Compound; Space group; System; Functional; Remark; Isotropic ²⁹Si hyperfine coupling a [MHz]; Axial ²⁹Si hyperfine coupling b (A∥ = a + 2b) [MHz]
c-Si; -; substitutional Ga adjacent to substitutional Au, charge +1, spin 1/2, about Cs symmetry, nucleus: Si with 4 Si at 2.33 to 2.36 Å, 6.14 Å from the atom with the most spin, mean of 2 alike; PBEsol on HSE06 geometries; the isotropic part lacks core polarization; -7.83; -3.49
beta-N4Si3; P63/m, hexagonal; Tc-for-Si substitution, charge +2, spin 1/2, about Cs symmetry, nucleus: Si with 4 N at 1.70 to 1.81 Å, 3.09 Å from the atom with the most spin, mean of 2 alike; r2SCAN on HSE06 geometries; the isotropic part lacks core polarization; -22.2; -1.78
4H-SiC; P63mc; Al on Si's site next to vanadium (V, which isn't a vacancy) on Si's site, 4H polytype, charge -1, spin 1/2, on the hexagonal site of Si and the quasi-cubic site of Si, about Cs symmetry, nucleus: Si with 4 C at 1.85 to 1.90 Å, 3.11 Å from the atom with the most spin, mean of 2 alike; DD-PBE0 on HSE06 geometries; the isotropic part lacks core polarization; -24.8; -1.73
α-quartz SiO2; P3221; Ga on Si's site next to interstitial Cu, charge +1, spin 1/2, about C1 symmetry, nucleus: Si with 4 O at 1.59 to 1.64 Å, 2.82 Å from the atom with the most spin; HSE06; the isotropic part lacks core polarization; 2.19; 0.56